Calculations on As1 In1 in F-43m, No. 216 (sheared along [1-10] on (111), cell otherwise free to relax) with HSE06 on r2SCAN geometries (remark: on a coarse k-mesh that may miss the band edges) yield a band-gap energy at the highest point of the r2SCAN stress–strain curve of 0.07 eV.

With HSE06 on r2SCAN geometries, we obtain for ZnSe in F-43m (in shear on (111) along [1-10], other stresses relaxed) (remark: on a coarse k-mesh that may miss the band edges) a band-gap energy at the highest point of the r2SCAN stress–strain curve of 1.65 eV.

With HSE06 on r2SCAN geometries, we obtain for O2 Si1 in P4_2/mnm, No. 136 (rutile structure, uniaxial tensile stress along [110]) (remark: past the first instability in r2SCAN; on a coarse k-mesh that may miss the band edges) a band-gap energy at the highest point of the r2SCAN stress–strain curve of 6.32 eV.

With r2SCAN, we obtain for cleavage fracture on (110) planes in Be1 Te1 in F-43m, No. 216 (cleaved between atomic layers 2.00 Å apart, each surface terminated by both Be and Te) (remark: on a k-mesh that may miss the band edges) a theoretical energy gap E_g with the separation across the cleavage plane rigidly increased by 1.4 Å of 2.22 eV, a theoretical energy gap E_g with the separation across the cleavage plane rigidly increased by 1.9 Å of 2.25 eV, a theoretical energy gap E_g with the separation across the cleavage plane rigidly increased by 2.6 Å of 2.16 eV and a theoretical energy gap E_g with the separation across the cleavage plane rigidly increased by 3.6 Å of 2.14 eV.

Calculations on KTaO3 in Pm-3m (cubic perovskite structure, in shear on (110) along [1-10], other stresses relaxed) with r2SCAN (remark: past the first instability in r2SCAN; on a coarse k-mesh that may miss the band edges) yield a band-gap energy at the highest point of the r2SCAN stress–strain curve of 1.57 eV.

With HSE06 on r2SCAN geometries, we obtain for Be1 Se1 in F-43m, No. 216 ([111] tensile deformation with full transverse and shear relaxation) (remark: on a coarse k-mesh that may miss the band edges) a band-gap energy at the highest point of the r2SCAN stress–strain curve of 3.42 eV.

With HSE06 on r2SCAN geometries, we obtain for N4 Si3 in P31c, No. 159 (α-Si3N4-type, shear system (0001)[-12-10], remaining stresses relaxed to zero) (remark: the indices depend on the axes' setting, which may be turned 180° about c from the usual one; on a coarse k-mesh that may miss the band edges) a band-gap energy at the highest point of the r2SCAN stress–strain curve of 4.31 eV.

With r2SCAN, we obtain for cleavage fracture on (100) planes in Ba1 O3 Ti1 in P4mm, No. 99 (tetragonal perovskite structure, cleaved between planes 1.99 Å apart, Ti-O termination on one side and Ba-O on the other) (remark: in r2SCAN the structure is unstable, or nearly so, even before it's strained; may depend on the slab's thickness; on a k-mesh that may miss the band edges) a theoretical electronic band gap (cleaved without relaxation, surfaces far apart) of 1.78 eV.

Calculations on cleavage on the (010) plane of Si2N2O in Cmc21 (sinoite structure, axes c < b < a, cut between atomic planes 1.37 Å apart, with N outermost on both sides) with r2SCAN (remark: on a k-mesh that may miss the band edges) yield a theoretical energy gap E_g with the separation across the cleavage plane rigidly increased by 1.4 Å of 1.65 eV, a theoretical energy gap E_g with the separation across the cleavage plane rigidly increased by 1.9 Å of 1.44 eV, a theoretical energy gap E_g with the separation across the cleavage plane rigidly increased by 2.6 Å of 1.40 eV and a theoretical energy gap E_g with the separation across the cleavage plane rigidly increased by 3.6 Å of 1.36 eV.

With HSE06 on r2SCAN geometries, we obtain for C1 Si1 in F-43m, No. 216 (under equibiaxial tensile strain in the (111) plane, relaxed along the normal) (remark: on a coarse k-mesh that may miss the band edges) a band-gap energy at the highest point of the r2SCAN stress–strain curve of 1.61 eV.

With HSE06 on r2SCAN geometries, we obtain for B1 N1 in P6_3mc, No. 186 (wurtzite phase, under pure shear stress on the (0001) plane in the [2-1-10] direction) (remark: on a coarse k-mesh that may miss the band edges) a band-gap energy at the highest point of the r2SCAN stress–strain curve of 4.33 eV.

Calculations on an ordered alloy with Si on 1 of 8 Ga sites in GaN in P63mc (wurtzite structure, neutral Ga7SiN8 cell of symmetry P3m1, in tension along [0001], other stresses relaxed) with HSE06 on r2SCAN geometries (remark: on a coarse k-mesh that may miss the band edges) yield a HOMO–LUMO gap at the maximum r2SCAN stress (zero if the dopant introduces carriers) of 0.00 eV.

With HSE06 on r2SCAN geometries, we obtain for GeTe in R3m (polar rhombohedral structure, in shear on (10-11) along [-12-10], other stresses relaxed) (remark: on a coarse k-mesh that may miss the band edges) a band-gap energy at the highest point of the r2SCAN stress–strain curve of 0.49 eV.

With r2SCAN, we obtain for an ordered alloy with Be on 1 of 16 Ge sites in Ge in Fd-3m (neutral Ge15Be cell of symmetry R3m, in tension along [111], other stresses relaxed) (remark: on a k-mesh that may miss the band edges) a theoretical E_g at a tensile strain of 12.5% (highest filled to lowest empty state, 0 if the impurity supplies carriers) of 0.00 eV, a theoretical E_g at a tensile strain of 15% (highest filled to lowest empty state, 0 if the impurity supplies carriers) of 0.00 eV, a theoretical E_g at a tensile strain of 17.5% (highest filled to lowest empty state, 0 if the impurity supplies carriers) of 0.00 eV, a theoretical E_g at a tensile strain of 20% (highest filled to lowest empty state, 0 if the impurity supplies carriers) of 0.00 eV, a theoretical E_g at a tensile strain of 21.1% (highest filled to lowest empty state, 0 if the impurity supplies carriers) of 0.00 eV and a theoretical E_g at a tensile strain of 22.5% (highest filled to lowest empty state, 0 if the impurity supplies carriers) of 0.00 eV.

Calculations on LiTaO3 in R3c (LiNbO3-type structure, in biaxial tension in (11-20), equal strains in the plane, free along its normal) with HSE06 on r2SCAN geometries (remark: past the first instability in r2SCAN; on a coarse k-mesh that may miss the band edges) yield a band-gap energy at the highest point of the r2SCAN stress–strain curve of 4.59 eV.